Calculated properties

When Be$_4$Ge$_3$O$_{10}$ [Pmn2$_1$] (temperature: 300, mass of: Be, mass: 36.0) is calculated with Boltzmann equation in r2SCAN, with Be's mass set to 36, the share of the lattice thermal conductivity that is tunnelling between modes at 300 K by the Boltzmann equation in r2SCAN, with one element's mass changed is 5.58 %, the share of the heat-carrying phonons' scattering that is by four-phonon collisions at 300 K by the Boltzmann equation in r2SCAN, with one element's mass changed is 4.9 %, the free path beyond which half of the heat is carried at 300 K by the Boltzmann equation in r2SCAN, with one element's mass changed is 45.8 nm, the lattice thermal conductivity along a at 300 K by the Boltzmann equation in r2SCAN, with one element's mass changed is 25.18 W/(m K), the lattice thermal conductivity along b at 300 K by the Boltzmann equation in r2SCAN, with one element's mass changed is 9.78 W/(m K) and the lattice thermal conductivity along c at 300 K by the Boltzmann equation in r2SCAN, with one element's mass changed is 16.45 W/(m K).
We ran Boltzmann equation in r2SCAN, with Te's mass set to 55.5 on stannite Cu$_2$ZnSiTe$_4$ (temperature: 300, mass of: Te, mass: 55.5) and found that its share of the lattice thermal conductivity that is tunnelling between modes at 300 K by the Boltzmann equation in r2SCAN, with one element's mass changed is 1.24 %, its share of the heat-carrying phonons' scattering that is by four-phonon collisions at 300 K by the Boltzmann equation in r2SCAN, with one element's mass changed is 11.6 %, its free path beyond which half of the heat is carried at 300 K by the Boltzmann equation in r2SCAN, with one element's mass changed is 297.4 nm, its lattice thermal conductivity along a at 300 K by the Boltzmann equation in r2SCAN, with one element's mass changed is 8.77 W/(m K), its lattice thermal conductivity along b at 300 K by the Boltzmann equation in r2SCAN, with one element's mass changed is 8.77 W/(m K) and its lattice thermal conductivity along c at 300 K by the Boltzmann equation in r2SCAN, with one element's mass changed is 7.48 W/(m K).
When Lu2O3 [R-3c] (temperature: 300, mass of: Lu, mass: 45.0) is calculated with Boltzmann equation in r2SCAN, with Lu's mass set to 45, the share of the lattice thermal conductivity that is tunnelling between modes at 300 K by the Boltzmann equation in r2SCAN, with one element's mass changed is 3.00 %, the share of the heat-carrying phonons' scattering that is by four-phonon collisions at 300 K by the Boltzmann equation in r2SCAN, with one element's mass changed is 3.0 %, the free path beyond which half of the heat is carried at 300 K by the Boltzmann equation in r2SCAN, with one element's mass changed is 63.6 nm, the lattice thermal conductivity along a at 300 K by the Boltzmann equation in r2SCAN, with one element's mass changed is 17.47 W/(m K), the lattice thermal conductivity along b at 300 K by the Boltzmann equation in r2SCAN, with one element's mass changed is 17.47 W/(m K) and the lattice thermal conductivity along c at 300 K by the Boltzmann equation in r2SCAN, with one element's mass changed is 15.99 W/(m K).
When PdAsP [Cc] (temperature: 300, mass of: P, mass: 74.9) is calculated with Boltzmann equation in r2SCAN, with P's mass set to 74.9, the share of the lattice thermal conductivity that is tunnelling between modes at 300 K by the Boltzmann equation in r2SCAN, with one element's mass changed is 0.00 %, the share of the heat-carrying phonons' scattering that is by four-phonon collisions at 300 K by the Boltzmann equation in r2SCAN, with one element's mass changed is 9.0 %, the free path beyond which half of the heat is carried at 300 K by the Boltzmann equation in r2SCAN, with one element's mass changed is 127.8 nm, the lattice thermal conductivity along a at 300 K by the Boltzmann equation in r2SCAN, with one element's mass changed is 19.14 W/(m K), the lattice thermal conductivity along b at 300 K by the Boltzmann equation in r2SCAN, with one element's mass changed is 29.38 W/(m K) and the lattice thermal conductivity along c at 300 K by the Boltzmann equation in r2SCAN, with one element's mass changed is 33.03 W/(m K).
We ran Boltzmann equation in r2SCAN, with Ra's mass set to 137.3 on RaNiO3 [P63/mmc] (temperature: 300, mass of: Ra, mass: 137.3) and found that its share of the lattice thermal conductivity that is tunnelling between modes at 300 K by the Boltzmann equation in r2SCAN, with one element's mass changed is 1.39 %, its share of the heat-carrying phonons' scattering that is by four-phonon collisions at 300 K by the Boltzmann equation in r2SCAN, with one element's mass changed is 14.1 %, its free path beyond which half of the heat is carried at 300 K by the Boltzmann equation in r2SCAN, with one element's mass changed is 34.2 nm, its lattice thermal conductivity along a at 300 K by the Boltzmann equation in r2SCAN, with one element's mass changed is 4.16 W/(m K), its lattice thermal conductivity along b at 300 K by the Boltzmann equation in r2SCAN, with one element's mass changed is 4.16 W/(m K) and its lattice thermal conductivity along c at 300 K by the Boltzmann equation in r2SCAN, with one element's mass changed is 51.51 W/(m K).
We ran Boltzmann equation in r2SCAN, with As's mass set to 209 on BaHg$_2$As$_2$ [I4$_1$/amd] (temperature: 300, mass of: As, mass: 209.0) and found that its share of the lattice thermal conductivity that is tunnelling between modes at 300 K by the Boltzmann equation in r2SCAN, with one element's mass changed is 8.14 %, its share of the heat-carrying phonons' scattering that is by four-phonon collisions at 300 K by the Boltzmann equation in r2SCAN, with one element's mass changed is 16.2 %, its free path beyond which half of the heat is carried at 300 K by the Boltzmann equation in r2SCAN, with one element's mass changed is 14.9 nm, its lattice thermal conductivity along a at 300 K by the Boltzmann equation in r2SCAN, with one element's mass changed is 1.84 W/(m K), its lattice thermal conductivity along b at 300 K by the Boltzmann equation in r2SCAN, with one element's mass changed is 1.84 W/(m K) and its lattice thermal conductivity along c at 300 K by the Boltzmann equation in r2SCAN, with one element's mass changed is 0.82 W/(m K).
When YWB4 [Pbam] (temperature: 300, mass of: B, mass: 24.0) is calculated with Boltzmann equation in r2SCAN, with B's mass set to 24, the share of the lattice thermal conductivity that is tunnelling between modes at 300 K by the Boltzmann equation in r2SCAN, with one element's mass changed is 0.88 %, the share of the heat-carrying phonons' scattering that is by four-phonon collisions at 300 K by the Boltzmann equation in r2SCAN, with one element's mass changed is 1.1 %, the free path beyond which half of the heat is carried at 300 K by the Boltzmann equation in r2SCAN, with one element's mass changed is 159.8 nm, the lattice thermal conductivity along a at 300 K by the Boltzmann equation in r2SCAN, with one element's mass changed is 24.47 W/(m K), the lattice thermal conductivity along b at 300 K by the Boltzmann equation in r2SCAN, with one element's mass changed is 21.56 W/(m K) and the lattice thermal conductivity along c at 300 K by the Boltzmann equation in r2SCAN, with one element's mass changed is 30.52 W/(m K).
When KAg$_3$Sn$_4$Si$_6$As$_{12}$ [R3m] (temperature: 300, mass of: K, mass: 85.5) is calculated with Boltzmann equation in r2SCAN+rVV10, with K's mass set to 85.5, the share of the lattice thermal conductivity that is tunnelling between modes at 300 K by the Boltzmann equation in r2SCAN, with one element's mass changed is 18.55 %, the share of the heat-carrying phonons' scattering that is by four-phonon collisions at 300 K by the Boltzmann equation in r2SCAN, with one element's mass changed is 17.5 %, the free path beyond which half of the heat is carried at 300 K by the Boltzmann equation in r2SCAN, with one element's mass changed is 23.8 nm, the lattice thermal conductivity along a at 300 K by the Boltzmann equation in r2SCAN, with one element's mass changed is 0.91 W/(m K), the lattice thermal conductivity along b at 300 K by the Boltzmann equation in r2SCAN, with one element's mass changed is 0.91 W/(m K) and the lattice thermal conductivity along c at 300 K by the Boltzmann equation in r2SCAN, with one element's mass changed is 0.90 W/(m K).
We ran Boltzmann equation in r2SCAN+rVV10, with Lu's mass set to 45 on lutetium oxyselenide [P$\bar{3}$m1] (temperature: 300, mass of: Lu, mass: 45.0) and found that its share of the lattice thermal conductivity that is tunnelling between modes at 300 K by the Boltzmann equation in r2SCAN, with one element's mass changed is 0.59 %, its share of the heat-carrying phonons' scattering that is by four-phonon collisions at 300 K by the Boltzmann equation in r2SCAN, with one element's mass changed is 3.8 %, its free path beyond which half of the heat is carried at 300 K by the Boltzmann equation in r2SCAN, with one element's mass changed is 37.1 nm, its lattice thermal conductivity along a at 300 K by the Boltzmann equation in r2SCAN, with one element's mass changed is 18.43 W/(m K), its lattice thermal conductivity along b at 300 K by the Boltzmann equation in r2SCAN, with one element's mass changed is 18.43 W/(m K) and its lattice thermal conductivity along c at 300 K by the Boltzmann equation in r2SCAN, with one element's mass changed is 14.31 W/(m K).
When ZnSb$_2$ [P4$_1$2$_1$2] (temperature: 300, mass of: Zn, mass: 200.0) is calculated with Boltzmann equation in r2SCAN, with Zn's mass set to 200, the share of the lattice thermal conductivity that is tunnelling between modes at 300 K by the Boltzmann equation in r2SCAN, with one element's mass changed is 1.75 %, the share of the heat-carrying phonons' scattering that is by four-phonon collisions at 300 K by the Boltzmann equation in r2SCAN, with one element's mass changed is 8.5 %, the free path beyond which half of the heat is carried at 300 K by the Boltzmann equation in r2SCAN, with one element's mass changed is 346.2 nm, the lattice thermal conductivity along a at 300 K by the Boltzmann equation in r2SCAN, with one element's mass changed is 4.97 W/(m K), the lattice thermal conductivity along b at 300 K by the Boltzmann equation in r2SCAN, with one element's mass changed is 4.97 W/(m K) and the lattice thermal conductivity along c at 300 K by the Boltzmann equation in r2SCAN, with one element's mass changed is 4.58 W/(m K).
When Rb2Hg2Cd4Te7 [P42nm] (temperature: 300, mass of: Rb, mass: 132.9) is calculated with Boltzmann equation in r2SCAN, with Rb's mass set to 132.9, the share of the lattice thermal conductivity that is tunnelling between modes at 300 K by the Boltzmann equation in r2SCAN, with one element's mass changed is 37.17 %, the share of the heat-carrying phonons' scattering that is by four-phonon collisions at 300 K by the Boltzmann equation in r2SCAN, with one element's mass changed is 22.7 %, the free path beyond which half of the heat is carried at 300 K by the Boltzmann equation in r2SCAN, with one element's mass changed is 5.0 nm, the lattice thermal conductivity along a at 300 K by the Boltzmann equation in r2SCAN, with one element's mass changed is 0.22 W/(m K), the lattice thermal conductivity along b at 300 K by the Boltzmann equation in r2SCAN, with one element's mass changed is 0.22 W/(m K) and the lattice thermal conductivity along c at 300 K by the Boltzmann equation in r2SCAN, with one element's mass changed is 0.42 W/(m K).
When orthorhombic zinc tin nitride [Pna2$_1$] (temperature: 300, mass of: N, mass: 24.0) is calculated with Boltzmann equation in r2SCAN, with N's mass set to 24, the share of the lattice thermal conductivity that is tunnelling between modes at 300 K by the Boltzmann equation in r2SCAN, with one element's mass changed is 0.68 %, the share of the heat-carrying phonons' scattering that is by four-phonon collisions at 300 K by the Boltzmann equation in r2SCAN, with one element's mass changed is 5.2 %, the free path beyond which half of the heat is carried at 300 K by the Boltzmann equation in r2SCAN, with one element's mass changed is 360.7 nm, the lattice thermal conductivity along a at 300 K by the Boltzmann equation in r2SCAN, with one element's mass changed is 38.35 W/(m K), the lattice thermal conductivity along b at 300 K by the Boltzmann equation in r2SCAN, with one element's mass changed is 38.22 W/(m K) and the lattice thermal conductivity along c at 300 K by the Boltzmann equation in r2SCAN, with one element's mass changed is 39.22 W/(m K).
When SnGe$_2$O$_6$ [P$\bar{3}$1m] (temperature: 300, mass of: Sn, mass: 72.6) is calculated with Boltzmann equation in r2SCAN, with Sn's mass set to 72.6, the share of the lattice thermal conductivity that is tunnelling between modes at 300 K by the Boltzmann equation in r2SCAN, with one element's mass changed is 1.19 %, the share of the heat-carrying phonons' scattering that is by four-phonon collisions at 300 K by the Boltzmann equation in r2SCAN, with one element's mass changed is 1.7 %, the free path beyond which half of the heat is carried at 300 K by the Boltzmann equation in r2SCAN, with one element's mass changed is 102.0 nm, the lattice thermal conductivity along a at 300 K by the Boltzmann equation in r2SCAN, with one element's mass changed is 30.88 W/(m K), the lattice thermal conductivity along b at 300 K by the Boltzmann equation in r2SCAN, with one element's mass changed is 30.88 W/(m K) and the lattice thermal conductivity along c at 300 K by the Boltzmann equation in r2SCAN, with one element's mass changed is 28.02 W/(m K).
We ran Boltzmann equation in r2SCAN, with Hf's mass set to 28 on HfW$_3$O$_8$ [P3m1] (temperature: 300, mass of: Hf, mass: 28.0) and found that its share of the lattice thermal conductivity that is tunnelling between modes at 300 K by the Boltzmann equation in r2SCAN, with one element's mass changed is 1.09 %, its share of the heat-carrying phonons' scattering that is by four-phonon collisions at 300 K by the Boltzmann equation in r2SCAN, with one element's mass changed is 1.8 %, its free path beyond which half of the heat is carried at 300 K by the Boltzmann equation in r2SCAN, with one element's mass changed is 122.6 nm, its lattice thermal conductivity along a at 300 K by the Boltzmann equation in r2SCAN, with one element's mass changed is 22.73 W/(m K), its lattice thermal conductivity along b at 300 K by the Boltzmann equation in r2SCAN, with one element's mass changed is 22.73 W/(m K) and its lattice thermal conductivity along c at 300 K by the Boltzmann equation in r2SCAN, with one element's mass changed is 14.19 W/(m K).
When 3R-cuprous aluminate (temperature: 300, mass of: Cu, mass: 27.0) is calculated with Boltzmann equation in r2SCAN, with Cu's mass set to 27, the share of the lattice thermal conductivity that is tunnelling between modes at 300 K by the Boltzmann equation in r2SCAN, with one element's mass changed is 0.31 %, the share of the heat-carrying phonons' scattering that is by four-phonon collisions at 300 K by the Boltzmann equation in r2SCAN, with one element's mass changed is 8.5 %, the free path beyond which half of the heat is carried at 300 K by the Boltzmann equation in r2SCAN, with one element's mass changed is 59.3 nm, the lattice thermal conductivity along a at 300 K by the Boltzmann equation in r2SCAN, with one element's mass changed is 58.96 W/(m K), the lattice thermal conductivity along b at 300 K by the Boltzmann equation in r2SCAN, with one element's mass changed is 58.96 W/(m K) and the lattice thermal conductivity along c at 300 K by the Boltzmann equation in r2SCAN, with one element's mass changed is 81.81 W/(m K).
We ran Boltzmann equation in r2SCAN, with Pt's mass set to 118.7 on Pt$_3$SnO$_8$ [P2/m] (temperature: 300, mass of: Pt, mass: 118.7) and found that its share of the lattice thermal conductivity that is tunnelling between modes at 300 K by the Boltzmann equation in r2SCAN, with one element's mass changed is 0.62 %, its share of the heat-carrying phonons' scattering that is by four-phonon collisions at 300 K by the Boltzmann equation in r2SCAN, with one element's mass changed is 5.4 %, its free path beyond which half of the heat is carried at 300 K by the Boltzmann equation in r2SCAN, with one element's mass changed is 95.9 nm, its lattice thermal conductivity along a at 300 K by the Boltzmann equation in r2SCAN, with one element's mass changed is 34.27 W/(m K), its lattice thermal conductivity along b at 300 K by the Boltzmann equation in r2SCAN, with one element's mass changed is 46.96 W/(m K) and its lattice thermal conductivity along c at 300 K by the Boltzmann equation in r2SCAN, with one element's mass changed is 34.00 W/(m K).